Cs2NbOCl5 (I4mm), Se substituting for Cl (site 1 of 2), 1 in 20; SevenNet-0 (machine-learned potential); substitutional energy 2.22 eV
SnRhTe (P2₁/c, #14), (100) surface plane, 11.8 Å thick film; r²SCAN+rVV10; electron affinity χ 4.90 eV